Compound; Symmetry; System; Functional; Remark; Result
In2GaAsSb2; Imm2; (010) surface, 6.7 Å film; PBE; -; "avg. NN distance rNN 2.702 Å; slab thickness between the outermost nuclei 4.910 Å; minimum atomic pair distance r_min 2.674 Å"
monoclinic ordered Hf0.5Ti0.5O2; P21; (100) surface, 9.9 Å thin film; PBE; -; "avg. NN distance rNN 1.949 Å; slab thickness between the outermost nuclei 9.172 Å; minimum atomic pair distance r_min 1.786 Å"
Al2PAs; P3m1; (11-20) surface, 6.0 Å film; PBE; -; "avg. NN distance rNN 2.375 Å; slab thickness between the outermost nuclei 4.494 Å; minimum atomic pair distance r_min 2.321 Å"
PdNi; -; (100) thin film, roughly 13 Å in thickness, a {111} face of the cubic parent, outermost palladium substituted with gold; PBEsol; -; "avg. NN distance rNN 2.509 Å; thickness between the outermost atoms 11.05 Å; separation between a replacement atom and the closest atom in the rest of the thin film 2.592 Å"
trigonal CaAl2PbSi; P3m1; (11-20) surface, 4.3 Å thin film; PBE; -; "avg. NN distance rNN 2.659 Å; slab thickness between the outermost nuclei 3.537 Å; minimum atomic pair distance r_min 2.480 Å"
monoclinic ordered Sn0.5Ge0.5Se2; P2/m; 2D sheet, 2-layer-thick film; PBE+D3(BJ); -; "avg. NN distance rNN 2.613 Å; thickness between the outermost atoms 9.101 Å; avg. interlayer spacing 5.952 Å"
orthorhombic CoNiGeSi; Pmm2; (110) surface, 4.4 Å thin film; r²SCAN; -; "avg. NN distance rNN 2.329 Å; minimum atomic pair distance r_min 2.298 Å"
trigonal MnFe2Co; P3m1; (11-20) surface, 7.3 Å thin film; PBEsol; doubtful; "avg. NN distance rNN 2.324 Å; slab thickness between the outermost nuclei 5.895 Å; minimum atomic pair distance r_min 2.306 Å"
rhombohedral ordered Sn0.8Ge0.2Se0.2Te0.8; R3m; (11-20) surface, 6.5 Å thin film; r²SCAN; -; "avg. NN distance rNN 2.772 Å; slab thickness between the outermost nuclei 4.327 Å; minimum atomic pair distance r_min 2.518 Å"
tetragonal NbWCr2N2; P4/nmm; (100) surface, 6.0 Å thin film; PBE; doubtful; "avg. NN distance rNN 1.951 Å; slab thickness between the outermost nuclei 5.017 Å; minimum atomic pair distance r_min 1.835 Å"
rhombohedral NaBiS2 (sodium bismuth sulfide); R-3m; (11-20) surface, 6.1 Å thin film; PBE; -; "avg. NN distance rNN 2.788 Å; slab thickness between the outermost nuclei 3.915 Å; minimum atomic pair distance r_min 2.723 Å"
orthorhombic IrCo2Al; Immm; (010) surface, 6.1 Å thin film; PBEsol; -; "avg. NN distance rNN 2.431 Å; slab thickness between the outermost nuclei 4.333 Å; minimum atomic pair distance r_min 2.383 Å"
monoclinic ordered Ge0.5Si0.5O2; P2/c; (001) surface, 4.7 Å thin film; r²SCAN; -; "avg. NN distance rNN 1.633 Å; slab thickness between the outermost nuclei 3.931 Å; minimum atomic pair distance r_min 1.602 Å"
cubic PdSe2 (palladium diselenide); Pa-3; (010) surface, 9.5 Å thin film; PBEsol; -; "avg. NN distance rNN 2.450 Å; slab thickness between the outermost nuclei 7.706 Å; minimum atomic pair distance r_min 2.387 Å"
TaAl3 (tantalum trialuminide); -; (100) thin film, thickness ≈ 8 Å, In substituted for the outermost Al; PBE; -; "avg. NN distance rNN 2.769 Å; thickness between the outermost atoms 6.668 Å; separation between a replacement atom and the closest atom in the rest of the thin film 2.860 Å"
CsCl-type TaMo; -; (110) surface, 18.1 Å thin film; PBEsol; -; "avg. NN distance rNN 2.738 Å; slab thickness between the outermost nuclei 15.76 Å; minimum atomic pair distance r_min 2.692 Å"